Au2HgScSi2 (P-6m2, hexagonal), +1.5% biaxial strain parallel to (0001) by HLE17 → density of states within about 0.2 eV of the Fermi level 0.342 states/eV per atom